First-principles data

## AlTaO4 (C2/m)
a fit to the RPA's screening (on r2SCAN's bands) results
range-separation parameter μ: 1.40 Å⁻¹